Simulation summary

According to DFT-r2SCAN, P replacing Ru at the coincidence heterointerface of RuAl(110) and the N-terminated (111) face of TiN (most stable site, solute coverage 1 atom per 1.64 nm², 13:21 coincidence cell, 11.3° rotation, TiN strained 1.7% and -1.2%) (remark: an idealized interface, with no sites tried inside the TiN) has a minimum P-N distance from the solute of 1.73 Å, a net Bader charge of the P solute of -0.18 e and a Voronoi cell volume of the P solute of 12.2 Å3.